First-principles data

Compound; Case; Functional; Remark; Result
H-terminated Si(110) (one H per surface Si atom); "etch step (*Si)SiF3 + HF(g) + NH3(g) → *SiH + NH3(g) + SiF4(g) (HF breaking the last Si-Si back bond, with NH3 as the proton's relay; once the site has reacted with 2 HF), 1.25 nm² cell"; r2SCAN+rVV10; its k-points omit Γ, so the gap may be too wide; "HOMO level of the slab before the etch step (E_vac = 0) -5.54 eV; energy of the lowest unoccupied state of the initial slab, referenced to vacuum -3.48 eV"
Ge(100)-(2×1), with one H on each dimer atom; 1.28 nm² cell; HSE06-D3(BJ)//r2SCAN+rVV10; -; "highest occupied level of the slab relative to vacuum -5.11 eV; slab CBM vs. vacuum -3.32 eV"